First-principles data

With DFT-HSE06, we obtain for Mg3N2 [Ia-3] a theoretical widest gap near the Fermi level of 2.790 eV and a theoretical gap between filled and empty levels of 2.790 eV. As measured, it has a band gap of 2.8 eV (anti-bixbyite).